The reaction O-H* + MoOCl4 → O-MoCl4(OH)* on methylated amorphous SiO2 (a model of SiOCH), with 2.8 Si-CH3 and 1.4 OH per nm² (1.45 nm² cell) was studied in optB88-vdW//r2SCAN+rVV10 (remark: r2SCAN+rVV10 missed its lab check on barriers; one patch of a glass that a learned potential made; the slab may have a lower form), where its activation barrier relative to the adsorbed state equals 1.33 eV and its ΔE‡ relative to the separated reactants equals 0.47 eV. The reaction SiCl4(g) + H* → SiCl3* + HCl(g) (exchange with a surface group; the two bonds swap partners) at a surface Ge atom on H-terminated Ge(110) (1.36 nm² surface cell) was studied in HSE06-D3(BJ)//r2SCAN+rVV10 (remark: not checked against measurements), where its reactant adsorption energy (negative if bound) equals -0.42 eV and its energy of reaction between isolated reactants and isolated products equals 0.28 eV. polar Pca2₁ Hf0.5Zr0.5O2 containing Sc on 6.25% of cation sites together with compensating O-site vacancies on 1.56% of O sites ((111) film, biaxial strain ε = +3%, one Hf15Zr15Sc2O63 quasirandom cell, lowest-lying unconstrained +P to −P path found, 32 f.u.) was studied in r2SCAN+rVV10 (remark: not checked against measurements), where its ΔEsw (switching barrier) equals 14.3 meV per formula unit. Within DFT-r2SCAN, an O atom (bonded to 2 Ga and 1 Zn; 2.84 Å from the defect) at an O vacancy holding one H (charge +1; as H on metal; the missing O was bonded to 2 Ga and 1 Zn; nearest metals Ga at 1.8 Å, Ga at 2.1 Å, Ga at 3.2 Å, Zn at 3.4 Å and Zn at 3.4 Å) in amorphous mixed oxide of indium, gallium and zinc in the atomic proportions 1:1:2 (remark: not checked against measurements; a learned potential made the glass; includes a lasting rearrangement of the glass; without the cell's charged background, about 0.2 eV higher per unit of positive charge; with the core hole its sign may differ) is found to have an initial-state ΔBE(O 1s) vs. the O mean in the defect-free film of -0.31 eV and a ΔEB(O 1s, initial state) with respect to the same site in the defect-free cell of 0.41 eV. Within DFT-PBEsol, a stack of amorphous Ta2O5 between TiN(001) electrodes (interface 1) (remark: one small model of the interface; the same calculation in HSE06 failed its lab check on electron barriers) is found to have a valence band offset between the electrode Fermi level and the oxide VBM of 2.92 eV. the aqueous conversion of [HfF2(OH)3(H2O)]⁻ (octahedral, singlet) to [HfF2(OH)3(H2O)2]⁻ (pentagonal bipyramidal, singlet) (balanced by liquid water) was studied in ωB97M-V/SMD//B3LYP-D4 with 12 explicit outer waters and a learned potential's vibrations (remark: not checked against measurements; unsure by about 10 kJ/mol), where its standard-state Gibbs free energy change (25 °C) equals 30.0 kJ/mol. the dissociation of adsorbed C2H4 into adsorbed CH2CH and H on the Al/Co-terminated CoAl(110) surface was studied in optB88-vdW//rev-vdW-DF2 (remark: not checked against measurements), where its ΔrE for separately adsorbed species equals -0.18 eV. Within HSE06 ΔSCF on r2SCAN+rVV10 geometries, a surface Si atom (bonded to 3 Si, and to B of the adsorbate; 0.2 Å below the adsorbate-free surface's top heavy atom) beside intact adsorbed BCl3 on bare Si(100) in the p(2×2) buckled-dimer reconstruction (areal coverage of 0.85 per square nanometer) (remark: its lab check passed, but had no case like this; at best metastable, as a reacted form is lower) is found to have a Si 2p3/2 core-electron binding energy (CEBE) from the adsorbate-free substrate's vacuum level on a scale anchored to one measured line of 104.07 eV and a XPS chemical shift of Si 2p3/2 from the substrate component of -0.23 eV. Within r2SCAN+rVV10, polar orthorhombic (Pca21) HfO2 with Sc on 12.5% of the cation sites and F on 6.25% of the anion sites (stress-free, one quasi-random Hf28Sc4O60F4 cell, uniform polarization reversal through the tetragonal structure) (remark: the tetragonal structure is distorted) is found to have a volume per cation at the transition state of 33.22 Å³ and a computed energy gap (at the transition state) of 5.03 eV. Within DFT-PBEsol, rutile-phase TiO2 with 2 substitutional Zr on the Ti sublattice per 8-formula-unit supercell (one quasi-random cell, stress-free, space group P1, the ideal rutile cell's axes a ≤ b, single domain at 0 K and fixed strain) (remark: the same calculation in r2SCAN+rVV10 missed its lab check; seems to include a switch that may be irreversible; the cell is polar, so this may be a frozen ferroelectric's response; undoped rutile TiO2 comes out much too soft) is found to have a b-axis relative permittivity between −1 and +1 MV/cm of 294, a b-axis induced polarization at E = 1 MV/cm (stiffer bias polarity) of 10.68 μC cm⁻², a Wst (1 MV/cm, E ∥ b, stiffer sense) of 5.30 J/cm³, a field-induced polarization at 1 MV/cm along b in the softer sense of 41.28 μC cm⁻² and a charged energy density for a b-axis field of 1 MV/cm with the dielectrically softer polarity of 6.16 J/cm³. Pd3Te2 [Cmcm] (r2SCAN structure, axes a < c < b) was studied in DFT-PBEsol, where its vF (Fermi-surface average) equals 5.75 ×10⁵ m/s. Within CCSD(T)//ωB97X-D3(BJ), the gas-phase dissociation WF3Cl3 → WF3Cl2 + Cl (remark: not checked against measurements; some of this molecule's thresholds have a large triples correction) is found to have a BDE at 0 K of 2.59 eV. An O atom (bonded to 2 Ga and 1 Zn; 3.89 Å from the defect) at interstitial H (charge -1; as H on metal; nearest metals Zn at 1.7 Å, In at 1.8 Å, In at 2.7 Å, Zn at 3.3 Å and In at 3.4 Å) in amorphous mixed oxide of indium, gallium and zinc in the atomic proportions 1:3:6 was studied in LAK on r2SCAN geometries (remark: such values missed their lab check; a learned potential made the glass; usually not the lowest form at this charge), where its C_Q(¹⁷O) equals 4.90 MHz. the reaction Al(N(CH3)2)2F* → Al(N(CH3)2)F* + N(CH3)2* on Al/Rh-terminated RhAl(110) was studied in harmonic transition-state theory on rev-vdW-DF2 (remark: this method missed its lab check on barriers), where its log10(k1/s⁻¹), forward step, T = 200 °C equals 6.4, its log10(k1/s⁻¹), forward step, T = 300 °C equals 7.7, its log10(k1/s⁻¹), forward step, T = 400 °C equals 8.5, its log10 of the backward rate constant in site⁻¹ s⁻¹ at 300 °C and unit coverages equals 8.5 and its log10 of the reactive sticking coefficient at 300 °C equals 0.0. An interstitial Ta atom in bixbyite yttrium sesquioxide (μi = μi(pure element) for every species) was studied in DFT-HSE06 (remark: a lower state may be missing; an unsure finite-size correction; a hybrid suits this metal reservoir poorly; not checked against measurements), where its E_form (EF at midgap) equals 2.72 eV, its favoured charge state with the Fermi energy at the middle of the band gap equals 5 e and its E_f(q = +5, EF = E_VBM) equals -11.42 eV. Within HSE06-D3(BJ) on r2SCAN+rVV10 geometries, a parallel bilayer of WSi2N4 on MoSi2N4 midway between AbBcBbA BcCaCcB and AbBcBbA CaAbAaC stacking (stacking notation starts at the bottom, capitals mark anions, common in-plane lattice imposed on the layers) (remark: not checked against measurements) is found to have an electrostatic potential difference (vacuum above minus vacuum below) of 0.3 mV. A Hf vacancy defect in hafnium(IV) silicate [I4_1/amd] (net spin moment: 0 μB for charge -2, 1 μB for charge -3) was studied in DD-r2SCAN (remark: one charge is never the lowest (negative U)), where its mass-weighted structural difference ΔQ = (Σ mi ΔR_i²)^½ between charge states -2 and -3 equals 6.26 amu^½ Å and its maximum displacement of any atom between the q = -2 and q = -3 geometries equals 0.87 angstrom. the second intermediate in the aqueous cleavage of the Si-Si bond of SiH3-SiH3 (a cluster model of silicon) by F⁻ (3 further explicit waters, etchant at 1 mol/L, associative path; at this point: with the bond broken and a new group on the center) was studied in ωB97M-V/SMD//B3LYP-D4, where its Wiberg bond order (WBO) of the silicon–silicon bond to the leaving group equals 0.05, its IAO-derived charge of the silicon center equals 1.05 e, its IAO-derived partial atomic charge on the Si being displaced equals -0.26 e and its Wiberg bond index of the newly formed Si–F bond equals 0.57. Within rev-vdW-DF2, atomic Si adsorbed on Si-terminated C54-TiSi2(111) (remark: the surface itself rearranges) is found to have a net Bader charge of the adsorbate of -0.19 e, an adsorbate-induced work function change, one adsorbate per 1.36 nm² of 0.07 eV and a top harmonic vibrational frequency of the adsorbed species of 314 cm⁻¹. the reaction EtCpH* → (EtCp)* + H* on Al/Ir-terminated IrAl(110) (EtCpH: 1-ethylcyclopentadiene) was studied in optB88-vdW//rev-vdW-DF2 (remark: not checked against measurements), where its ΔrE for separately adsorbed species equals -0.03 eV. Zn,O-codoped wurtzite Al0.75Sc0.25N with 4.17% of the cation sites occupied by Zn and 4.17% of the anion sites by O (zero external stress, random alloy modelled by one Al34Sc12Zn2N46O2 SQS) was studied in DFT-HSE06 (remark: this method missed its lab check), where its computed energy gap (counting any defect levels) equals 4.52 eV. Within ωB97X-D3(BJ), gaseous IrMeCl (name: chloro(methyl)iridium) (remark: a ground state's spin is unsure) is found to have a Hirshfeld partial charge on iridium of 0.20 e, a total Hirshfeld charge of the methyl group of -0.01 e, a Hirshfeld partial charge on chlorine of -0.20 e, a Hirshfeld spin density on Ir of 0.99, a Hirshfeld spin population on the methyl ligand of 0.00 and a Hirshfeld spin density on Cl of 0.01. cyclo-CCCH2CH2CHCCH2CH_ads at the Ir(211) surface was studied in rev-vdW-DF2 (remark: this method missed its lab check), where its reaction energy of formation from gaseous CH4 and gaseous H2 equals 6.05 eV. the gas-phase dissociative electron attachment e⁻ + IrMe3 → IrMe2 + CH3⁻ was studied in r2SCAN-D4//ωB97X-D3(BJ) (remark: not checked against measurements), where its thermochemical threshold Eth(0 K) equals 2.77 eV. Mg at the Σ11 (113)[1-10] symmetric tilt grain boundary in fcc Cu (substituting on the most compressed Cu site, one solute atom per 0.85 nm²) was studied in DFT-r2SCAN (remark: this method missed its lab check), where its solute segregation energy, referenced to a substitutional site in bulk Cu (negative values favour segregation) equals 0.02 eV. The reaction SiH3Cl(g) → SiH2Cl* + H* (dissociative adsorption; SiH2Cl goes to the Ge atom and H to the Si atom) at the two atoms of one dimer (bare Si and bare Ge) on clean Si(001) 2×1 (2.36 nm² surface cell) was studied in transition-state theory on RPBE//r2SCAN+rVV10 (remark: r2SCAN+rVV10 missed its lab check on barriers), where its log10 of the gas-surface reaction rate in s⁻¹ per free site at a reactant gas pressure of 1 Torr and 400 °C equals -1.5, its log10 of the gas-surface reaction rate in s⁻¹ per free site at a reactant gas pressure of 1 Torr and 600 °C equals -0.7, its log10 of the gas-surface reaction rate in s⁻¹ per free site at a reactant gas pressure of 1 Torr and 800 °C equals -0.2 and its log10 of the gas-surface reaction rate in s⁻¹ per free site at a reactant gas pressure of 1 Torr and 1000 °C equals 0.2. Within ωB97M-V//ωB97X-D3(BJ), the gas-phase dissociation NHiPr⁺ (rearranged) → iPr⁺ + NH (parent molecule: isopropylaminyl radical) (remark: not checked against measurements) is found to have an energy of dissociation at 0 K of 5.79 eV. wurtzite ZnO with Na on 4.17% of the cation sites and compensating vacancies on 2.08% of the O sites (stress-free, one quasi-random Zn46Na2O47 cell) was studied in r2SCAN+rVV10, where its calculated density equals 5.546 g/cm3, its effective polar phonon frequency (⊥ c) equals 402 cm⁻¹ and its effective polar phonon frequency along c equals 371 cm⁻¹. Within ωB97M(2) with measured sublimation enthalpies, the reaction RhF6(g) + 2 NH3(g) → Rh(s) + N2(g) + 6 HF(g) (remark: the same calculation in ωB97M-V missed its lab check) is found to have a reaction enthalpy at 298 K of -8.72 eV. Within DFT-r2SCAN, an O atom (neighbours Ga at 1.88 Å (which has 4 O), Zn at 1.95 Å (3 O), Zn at 2.10 Å (5 O), In at 2.14 Å (5 O); 2.62 Å from the defect) at an O vacancy (charge +1; the missing O was bonded to 1 In, 1 Ga and 2 Zn; nearest metals Zn at 1.8 Å, Zn at 1.8 Å, In at 2.6 Å, Ga at 2.9 Å and Zn at 3.5 Å) in amorphous mixed oxide of indium, gallium and zinc in the atomic proportions 5:1:6 (remark: not checked against measurements; a learned potential made the glass; it may ionize in a larger cell; this form is never the stable one in HSE06) is found to have a ¹⁷O isotropic hyperfine coupling constant of -54.2 MHz, a principal value of A(¹⁷O) with the smallest magnitude of -46.5 MHz, a principal ¹⁷O HFCC (middle in magnitude) of -46.8 MHz and a ¹⁷O HFC tensor principal value of greatest magnitude of -69.2 MHz. the gas-phase reaction HCl + Si(O)(OSiH3)2 → SiCl(OH)(OSiH3)2 (second reactant: a molecular model of a silanone, which is an Si=O; surface modeled: silica) was studied in ωB97M-V//ωB97X-D3(BJ) (remark: not checked against measurements), where its ΔrH(298 K) equals -284.2 kJ/mol, its molar Gibbs energy change on reaction at 100 °C and a pressure of 1 bar equals -235.7 kJ/mol, its molar Gibbs energy change on reaction at 200 °C and a pressure of 1 bar equals -222.6 kJ/mol, its molar Gibbs energy change on reaction at 300 °C and a pressure of 1 bar equals -209.5 kJ/mol and its molar Gibbs energy change on reaction at 400 °C and a pressure of 1 bar equals -196.6 kJ/mol. the gas-phase reaction HfCp2Cl2 → HfCp2Cl + Cl was studied in a collision-limit estimate on ωB97M-V//PBE0-D3(BJ) with Lindemann falloff (remark: not checked against measurements), where its lg(k_upper / s⁻¹) at 300 °C, 100 Pa of N2 equals -24.2.